First-principles data

compound & symmetry & case & method & remark & substitution energy [eV] \\
\hline
Sc₂Rh₅GaB₂ & P4/mbm & carbon atom occupying a boron lattice site, 1 in 8 & hybrid DFT (HSE06) & - & 2.19 \\
InAlS2 & Ima2 & Ge substituting for Al, 1 in 8 & DFT-LDA & doubtful: it includes the strain energy of another functional's geometry & 3.01 \\
NiIn₂GeO₆ & R3 & gallium atom occupying a germanium lattice site, 1 in 4 & DFT (r2SCAN) & - & 0.64 \\
epsilon-InSe & P-6m2 & Be substituting for Se (site 2 of 2), 1 in 16 & rVV10 & doubtful & 3.63 \\
Sr₂ZnAl₃ & Cm & barium atom occupying a strontium lattice site (site 2 of 2), 1 in 8 & N12 & doubtful: it includes the strain energy of another functional's geometry & 0.13 \\
CsHIF7 & P-1 & Tl substituting for Cs, 1 in 4 & r²SCAN+SOC & doubtful: it includes the strain energy of another functional's geometry & 2.83 \\
SrMg₂Rh & R3m & cadmium atom occupying a magnesium lattice site (site 1 of 2), 1 in 16 & MACE-MPA-0 (machine-learned potential) & - & -0.18 \\
ordered Hf₁.₅Zr₀.₅Co & Pmc2₁ & rhodium atom occupying a cobalt lattice site (next to 5 Hf and 2 Zr), 1 in 8 & PET-OMat-S (machine-learned potential) & - & -0.80 \\
TiWCr₂N₂ & P4mm & carbon atom occupying a nitrogen lattice site (next to 1 Cr, 1 Ti and 4 W), 1 in 8 & MS0 & doubtful: it includes the strain energy of another functional's geometry & 0.80 \\
ordered Sn₀.₁Ge₀.₃Si₀.₆ & I-4m2 & indium atom occupying a silicon lattice site (next to 2 Ge and 2 Si), 1 in 30 & DFT (r2SCAN) & doubtful & 0.67 \\
CdCo2F6 & P-31m & Ga substituting for Co, 1 in 6 & DFT (PBEsol) & doubtful: it relaxed to a cell whose proportions differ from the given one's by over 8% & -2.23 \\
Y₈BiTe₄Se₃ & R-3m & bromine atom occupying a selenium lattice site, 1 in 6 & DFT (r2SCAN) & - & 1.78 \\